DFT results

α-cristobalite SiO2(101) with 2.4 OSiMe3 and 2.4 OH per nm², etch step (*O)Si(CH3)3 + HF(g) → (*O)SiF(CH3)2 + CH4(g) (HF replacing CH3), 1.63 nm² cell | ωB97M-V//r²SCAN+rVV10 with a CCSD(T) cluster correction (remark: r2SCAN+rVV10 missed its lab check on barriers) | forward activation barrier starting from the adsorbed reactant 1.86 eV | transition-state energy relative to the separated reactants 1.51 eV | reverse activation energy from the adsorbed products 3.43 eV
hydroxyl-terminated α-Al2O3(0001), 15.3 bridging OH per nm², reaction O-H* + Ru(EtCp)(dmpd) → O-Ru(EtCp)* + Hdmpd (first ligand exchange; dmpd = 2,4-dimethylpentadienyl), A = 1.37 nm² per surface cell | HSE06-D3(BJ)//r²SCAN+rVV10 (remark: r2SCAN+rVV10 missed its lab check on barriers; a higher saddle may lie on the way; a lower path may exist; the saddle covers only part of the step) | surface reaction barrier from the adsorbed reactant, E_act 3.14 eV | transition-state energy relative to the separated reactants 1.97 eV | reverse activation energy from the adsorbed products 0.78 eV
Si3N4 (amorphous), reaction Si-N + H2S → Si-SH + H-N of one molecule with one Si-N bond, bond selected as typical, Si–N distance 1.74 Å, first shell of 4 N for the attacked Si and 3 Si for the leaving N, Si–N–Si angles involving the bond 109°, 130° | PBE0-D3(BJ) on r²SCAN+rVV10 geometries (remark: barely checked against measurements; a learned potential made the glass; other bonds change too; probably about 0.2 eV too low, to judge by coupled cluster on molecules; includes the molecule's move from another atom, where it may react more easily; the attacked bond doesn't fully break) | energy barrier relative to the most stable pre-reaction complex at the bond 1.00 eV
2×1 reconstruction of the clean Ge(001) surface, reaction PH3(g) → PH2* + H* (dissociative adsorption; PH2 goes to the Ge atom and H to the Sn atom) at neighbouring atoms of two dimers in one row (bare Ge and bare Sn), A = 2.56 nm² per surface cell | rev-vdW-DF2//r²SCAN+rVV10 (remark: r2SCAN+rVV10 missed its lab check on barriers) | surface reaction barrier from the adsorbed reactant, E_act 0.84 eV | transition-state energy relative to the separated reactants 0.03 eV | reverse activation barrier Ea(rev) 0.66 eV
O-terminated TiN(111) with 1 ML O on the sites of the next N layer and H on 1/3 of the O atoms, reaction O-H* + butanal → O-(butanal·H)*, A = 0.93 nm² per cell | rev-vdW-DF2//r²SCAN+rVV10 (remark: r2SCAN+rVV10 missed its lab check on barriers) | ETS − EIS, with the adsorbed state as initial state (IS) 0.38 eV | transition-state energy relative to the separated reactants -0.32 eV
2×1-reconstructed Si(001), otherwise Cl-terminated, reaction GaCl3(g) → GaCl2* + Cl* (dissociative adsorption) at the two atoms of one dimer (bare Si and bare Si), A = 2.36 nm² per surface cell | rev-vdW-DF2//r²SCAN+rVV10 (remark: r2SCAN+rVV10 missed its lab check on barriers; the saddle may be that of another motion) | surface reaction barrier from the adsorbed reactant, E_act 0.43 eV | transition-state energy relative to the separated reactants -0.58 eV | reverse activation barrier Ea(rev) 1.65 eV
aminated monoclinic HfO2(001) with bridging NH2 at 3.8 per nm² and bridging OH at 3.8 per nm², etch step *Hf + *OH + HF(g) + H2O(g) → *Hf-F + H2O(g) + H2O(g) (HF turning OH into H2O, with H2O as the proton's relay), surface area of 1.06 nm² per cell | HSE06-D3(BJ)//r²SCAN+rVV10 (remark: not checked against measurements; a barrierless path may exist; the surface is metastable, as it has a lower form) | forward activation barrier starting from the adsorbed reactant 0.14 eV | transition-state energy relative to the separated reactants -0.91 eV
Mo(110), with half a layer of O in threefold hollows (2×1), etch step HF(g) → F (on 2 Mo) + H (on 1 O) (HF splitting its H-F bond, starting over Mo and O), surface area of 1.12 nm² per cell | rev-vdW-DF2//r²SCAN+rVV10 (remark: not checked against measurements) | forward activation barrier starting from the adsorbed reactant 0.03 eV | transition-state energy relative to the separated reactants -0.36 eV | barrier height for the reverse reaction 0.47 eV
H-covered Ge(110), reaction H* + H* → H2(g) (recombinative desorption) at two bonded surface atoms (Ge-H and Ge-H), 1.36 nm² cell | RPBE//r²SCAN+rVV10 (remark: r2SCAN+rVV10 missed its lab check on barriers) | activation barrier 2.18 eV | reverse activation energy from the adsorbed products 1.31 eV
otherwise clean GaAs(111)A-2×2, reaction C2H5* → H* + C2H4(g) (β-hydride elimination; the group's β H atom goes to a surface Ga atom that is two bonds from its site) at two bonded surface atoms (Ga-C2H5 and bare As), A = 1.66 nm² per surface cell | rev-vdW-DF2//r²SCAN+rVV10 (remark: not checked against measurements) | activation barrier 1.64 eV | reverse activation energy from the adsorbed products 0.60 eV
bare cobalt(0001), reaction Ru(EtCp)(NC4H4) → C11H12NRu* + H* (by C-H scission; Ru(EtCp)(NC4H4) = (ethylcyclopentadienyl)(pyrrolyl)ruthenium), A = 0.84 nm² per cell | optB88-vdW//r²SCAN+rVV10 (remark: r2SCAN+rVV10 missed its lab check on barriers; a higher saddle may lie on the way; crowded by its periodic images; the adsorbed molecule has a nearly broken bond) | ETS − EIS, with the adsorbed state as initial state (IS) 1.33 eV
Si(110) surface with all other surface sites capped by H, reaction SiH4(g) → SiH3* + H* (dissociative adsorption; SiH3 goes to the Ge atom and H to the Si atom) at two bonded surface atoms (bare Si and bare Ge), A = 1.25 nm² per surface cell | HSE06-D3(BJ)//r²SCAN+rVV10 (remark: r2SCAN+rVV10 missed its lab check on barriers) | surface reaction barrier from the adsorbed reactant, E_act 0.46 eV | transition-state energy relative to the separated reactants 0.00 eV | reverse activation barrier Ea(rev) 2.16 eV | max(Ej − Ei) over all states i and later states j of the reaction path 0.46 eV
H/AlN(0001), reaction CH3(g) + H* → CH4(g) (abstraction by a radical) at a surface Al atom, θ(H) = 3/4, in-plane cell area 1.00 nm² | rev-vdW-DF2//r²SCAN+rVV10 (remark: r2SCAN+rVV10 missed its lab check on barriers) | surface reaction barrier from the adsorbed reactant, E_act 0.34 eV | transition-state energy relative to the separated reactants -0.69 eV | reverse activation energy from the adsorbed products 0.87 eV | overall reaction barrier, maximum energy rise from any state to a subsequent state, including product desorption 0.46 eV
clean (2×1)-reconstructed Si0.25Ge0.75(001), reaction Si2H6(g) → Si2H5* + H* (dissociative adsorption) at the two atoms of one dimer (bare Si and bare Si), A = 2.51 nm² per surface cell | HSE06-D3(BJ)//r²SCAN+rVV10 (remark: r2SCAN+rVV10 missed its lab check on barriers; one random arrangement of the alloy) | surface reaction barrier from the adsorbed reactant, E_act 0.18 eV | transition-state energy relative to the separated reactants -0.51 eV | reverse activation barrier Ea(rev) 2.12 eV | max(Ej − Ei) over all states i and later states j of the reaction path 0.18 eV
clean rutile SnO2(110) surface, etch step CHF3(g) → CF2 (near the surface, with no covalent bond to it) + F (on 1 Sn) + H (on 1 O) (CHF3 breaking its C-F bond), simulation cell of 1.29 nm² | RPBE//r²SCAN+rVV10 (remark: not checked against measurements; sensitive to the slab's thickness) | E(TS) − E(adsorbed reactants) 0.67 eV | transition-state energy relative to the separated reactants 0.75 eV | overall forward barrier (maximum energy rise between any two states in reaction order) 0.75 eV
4H-SiC (11-20) surface with the remaining sites H-covered, reaction SiCl4(g) → SiCl3* + Cl* (dissociative adsorption; SiCl3 goes to the C atom and Cl to the Si atom) at two bonded surface atoms (bare Si and bare C), A = 1.07 nm² per surface cell | HSE06-D3(BJ)//r²SCAN+rVV10 (remark: r2SCAN+rVV10 missed its lab check on barriers) | surface reaction barrier from the adsorbed reactant, E_act 0.38 eV | transition-state energy relative to the separated reactants -0.26 eV | reverse activation barrier Ea(rev) 1.69 eV | max(Ej − Ei) over all states i and later states j of the reaction path 0.38 eV
bare W(110), reaction AlEt3 → C6H14Al* + H* (by C-H scission; AlEt3 = triethylaluminium), 1.13 nm² cell | RPBE//r²SCAN+rVV10 (remark: r2SCAN+rVV10 missed its lab check on barriers; a lower path may exist; a lower, reacted state exists) | ETS − EIS, with the adsorbed state as initial state (IS) 0.38 eV
bare ruthenium(0001), reaction Hthd → thd* + H* (by O-H scission; Hthd = 2,2,6,6-tetramethyl-3,5-heptanedione (enol)), A = 1.57 nm² per cell | optB88-vdW//r²SCAN+rVV10 (remark: r2SCAN+rVV10 missed its lab check on barriers) | ETS − EIS, with the adsorbed state as initial state (IS) 0.76 eV | transition-state energy relative to the separated reactants -1.09 eV
bare Cu(111), reaction MeSH → SMe* + H* (by S-H scission; MeSH = methanethiol), 0.88 nm² cell | optB88-vdW//r²SCAN+rVV10 (remark: r2SCAN+rVV10 missed its lab check on barriers) | ETS − EIS, with the adsorbed state as initial state (IS) 0.55 eV | transition-state energy relative to the separated reactants -0.16 eV
hydroxylated (0001) surface of wurtzite-type ZnO, bearing 5.6 bridging OH groups per square nanometre, reaction O-H* + Hf(NEtMe)4 → O-Hf(NEtMe)3* + HNEtMe (first ligand exchange), A = 1.08 nm² per surface cell | rev-vdW-DF2//r²SCAN+rVV10 (remark: r2SCAN+rVV10 missed its lab check on barriers; crowded by its periodic images; other bonds change too; the polar slab has an unscreened field) | barrier height with respect to the start of the path 0.20 eV | transition-state energy relative to the separated reactants -2.23 eV | reverse activation energy from the adsorbed products 0.65 eV
bare WC(0001), ending in W, reaction Hf(NMe2)4 → C8H23HfN4* + H* (by C-H scission; Hf(NMe2)4 = tetrakis(dimethylamido)hafnium), A = 0.88 nm² per cell | RPBE//r²SCAN+rVV10 (remark: r2SCAN+rVV10 missed its lab check on barriers; crowded by its periodic images) | ETS − EIS, with the adsorbed state as initial state (IS) 0.67 eV | transition-state energy relative to the separated reactants 0.45 eV
amorphous Si2N2O slab bearing NH2 (1.7 nm⁻²), OH (3.4 nm⁻²) and NH (3.4 nm⁻²), reaction Mo(CO)6 → Mo(CO)5* + CO, A = 1.18 nm² per cell | r²SCAN+rVV10 (remark: this method missed its lab check on barriers; its edge-sharing tetrahedra may be unusually reactive; one patch of a glass that a learned potential made; the slab has a lower form) | ETS − EIS, with the adsorbed state as initial state (IS) 1.20 eV | transition-state energy relative to the separated reactants 0.57 eV